DFT-PBEsol gives a (010)-cut slab of Ta<sub>2</sub>NbAsP<sub>2</sub> (about 15 Å thick ({10-10} on the underlying hexagonal axes), with Mo for the outermost Ta) a mean distance to the nearest neighbour of 2.486 Å, a height between the outermost atoms of 13.26 Å and a distance from a replaced site to the nearest atom of the rest of the film of 2.355 Å. r2SCAN+rVV10 predicts that an Ag<sub>Pd</sub> center (next to 6 Ca and 3 Sn) in CaPdSn [P31m] (1 in 9) has a density of states within about 0.4 eV of the Fermi level of 0.464 states/eV per atom. r2SCAN+D3(BJ)-ATM gives CaPt<sub>2</sub>GaSi [P4/nmm] a volume of 18 Å³ per atom. DFT-PBEsol gives the NdCoSb<sub>2</sub>(100) surface [P4/nmm] (4.3 Å film) a mean distance to the nearest neighbour of 2.618 Å, a distance between the film's outermost nuclei of 3.251 Å and a shortest distance between two atoms of 2.504 Å. DFT-PBEsol gives Fe<sub>5</sub>Al<sub>4</sub>Si [P4/mmm] a lowest optical phonon at the zone centre (negative if imaginary) of 113.8 cm⁻¹. r2SCAN-L gives a Sn<sub>P</sub> center (next to 3 Ga and 1 In) in In<sub>4</sub>Ga<sub>4</sub>P<sub>3</sub>As<sub>5</sub> [P3m1] (1 in 9) (remark: doubtful: it includes the strain energy of another functional's geometry) a substitution energy of 1.3 eV. DFT-HSE06 gives a neutral Mn-on-Ag antisite in AgMnBr₃ [C2/m, #12] (30-site supercell, all Δμ = 0 relative to the elemental phases) (remark: doubtful: it includes the strain energy of another functional's geometry) a defect formation energy of 0.4 eV. r2SCAN+SOC gives a Va<sub>Nb</sub><sup>0</sup> center in NbVP [P31m] (27-atom cell) a density of states within about 0.4 eV of the Fermi level of 0.755 states/eV per atom. DFT (LDA) gives a H<sub>i</sub><sup>0</sup> center in Cu<sub>2</sub>Cr<sub>3</sub>AsS<sub>8</sub> [R-3m] (28-atom cell, from the pure elements) (remark: doubtful: it includes the strain energy of another functional's geometry) a defect formation energy of 0.1 eV. DFT-PBEsol gives B<sub>4</sub>NP<sub>2</sub>As [Cm] a density of states within about 0.4 eV of the Fermi level of 0.057 states/eV per atom. DFT-PBEsol predicts that a Zn<sub>In</sub> center in Ba<sub>3</sub>Pd<sub>7</sub>In<sub>2</sub> [C2/m] (1 in 6) has a density of states within about 0.4 eV of the Fermi level of 0.424 states/eV per atom. DFT-r2SCAN predicts that the TaWN<sub>2</sub>(010) surface [Cmc2<sub>1</sub>] (8.7 Å film) has a density of states within about 0.2 eV of the Fermi level of 0.316 states/eV per atom. DFT-r2SCAN gives a He<sub>i</sub><sup>0</sup> center in RbCO<sub>2</sub> [Pbam] (32-atom cell) a calculated widest gap near the Fermi level of 3.411 eV and a calculated gap between filled and empty levels of 3.411 eV. vdW-DF-cx gives the Ca<sub>2</sub>VIr<sub>3</sub>(10-10) surface [P6<sub>3</sub>/mmc] (4.7 Å film) a density of states within about 0.2 eV of the Fermi level of 0.956 states/eV per atom. rMS-RPBEl predicts that HfZr<sub>2</sub>TiS<sub>4</sub>O<sub>4</sub> [C2] (remark: doubtful: the cell and its end members may not have kept one structure) has an energy of mixing from HfZr2TiO8 and HfZr2TiS8 in the C222 structure of 188.1 meV/atom. r2SCAN+SOC predicts that the InBP<sub>2</sub>(11-20) surface [P3m1] (7.2 Å film) has an ionization potential of 5.2 eV. MGGAC gives a (110)-cut slab of YAuCuIn (about 10 Å thick) (remark: doubtful) a density of states within about 0.2 eV of the Fermi level of 0.507 states/eV per atom. DFT-r2SCAN gives a neutral Pd-on-Y antisite in Y3PdIn2Al3 [P31m] (27-atom cell) a mean outward shift of the defect site's first shell of neighbours of -0.024 Å and a largest shift of a host atom of 0.214 Å. r2SCAN+D3(BJ)-ATM gives the (10-10) surface of BaRuV2O8 [P-3m1] (4.8 Å film) a net moment of 0.2 μB per atom. HSEsol predicts that the EuHgPb(10-10) surface [P6<sub>3</sub>mc] (4.3 Å film) (remark: doubtful) has a density of states within about 0.2 eV of the Fermi level of 0.470 states/eV per atom. vdW-DF2 gives an O<sub>i</sub><sup>0</sup> center in CaZnAl [C2/m] (36-atom cell, from the pure elements) (remark: doubtful: it includes the strain energy of another functional's geometry) a defect formation energy of -4.5 eV. DFT-PBEsol gives VNi<sub>2</sub>Al<sub>3</sub> [P4/mmm] (remark: without LO-TO splitting) a top optical phonon of 359 cm⁻¹. DFT-r2SCAN gives an Al<sub>Pt</sub> center in Ta<sub>5</sub>VPt<sub>2</sub> [P-4m2] (1 in 8) a lattice constant a of 5.133 Å, a lattice constant c of 5.071 Å, a mean distance from the doped site to its 12 nearest neighbours of 2.821 Å and a change in volume per atom of -0.196 %. DD-PBE0 gives a Ru<sub>Nb</sub> center in monoclinic AlNbO<sub>4</sub> (1 in 6) a calculated widest gap near the Fermi level of 3.657 eV, a calculated gap between filled and empty levels of 3.657 eV, a net spin moment of the cell of 3 μB and a largest spin moment on one atom of 1.556 μB.